[r2SCAN] monoclinic SrNiSi (No. 14): computed band gap = 0.0 eV
[HSE06] Ce4AmO10 (I4/mmm): computed band gap = 1.6 eV
[HSE06] rhombohedral Ga(OH)3 (No. 148): computed band gap = 6.1 eV
[r2SCAN] hexagonal Mg14CoSb (No. 187): computed band gap = 0.0 eV
[r2SCAN] tetragonal Sc2TaRh9 (No. 123): computed band gap = 0.0 eV
[HSE06] TlCuAlF6 (C2): computed band gap = 4.0 eV
[HSE06] La2ZrO5 (Pnma): computed band gap = 5.2 eV
[r2SCAN+rVV10] monoclinic C2H3O7PU (No. 14): computed band gap = 2.4 eV
[r2SCAN] tetragonal Pd8Ag (No. 139): computed band gap = 0.0 eV
[HSE06] LiPdCrO4 (Imma): computed band gap = 2.3 eV
[r2SCAN] Mo4ZnAlC2 (P-6m2): computed band gap = 0.0 eV
[HSE06] Ba3Al2P4 (C2/c): computed band gap = 1.8 eV
[HSE06] orthorhombic Sr3PdAs2 (No. 62): computed band gap = 0.6 eV
[HSE06] tetragonal Cs2RbCr2Br7 (No. 139): computed band gap = 0.1 eV
[r2SCAN] orthorhombic Hf2CuSi4 (No. 63): computed band gap = 0.0 eV
[HSE06] orthorhombic RaLaEuZnO5 (No. 69): computed band gap = 2.3 eV